V_O filled by one H in amorphous In-Al-O, In:Al = 2:1
functional: HISS
remark: a learned potential made the glass; not checked against measurements; leaves out levels buried in the valence band; some of its traps are shallow in r2SCAN, and may ionise in a larger cell
standard deviation over sites of the filled Kohn-Sham defect level (charge -1): 0.44 eV

Ru (P6₃/mmc, no. 194), Be dissolved
functional: PBEsol on r2SCAN geometries
remark: the same calculation in r2SCAN missed its lab check on differences between solutes
equilibrium activation energy of diffusion by vacancies, from its most stable site: 4.55 eV

a (111) superlattice of perovskite CaTiO3 and CaHfO3, 2 and 2 cation planes in turn, stress-free, space group Pc, pseudocubic axes a ≤ b ≤ c
functional: PBEsol on r2SCAN+rVV10 geometries
remark: not checked against measurements
mean Born effective charge of Ca along a: 2.39 e
mean Born effective charge of Ca along b: 2.44 e
mean Born effective charge of Ca along c: 2.44 e
mean Born effective charge of Ti along a: 6.40 e
mean Born effective charge of Ti along b: 6.37 e
mean Born effective charge of Ti along c: 6.37 e

OsAl (Pm-3m), free-standing 0.78 nm thick (111) film, 9 atomic layers, both faces Al-terminated
functional: r²SCAN
remark: not checked against measurements
excess energy over the bulk crystal (0 K, surplus atoms referred to Al metal): 0.480 eV/atom
excess energy per nominal surface area (0 K, surplus atoms referred to Al metal): 2.22 J/m²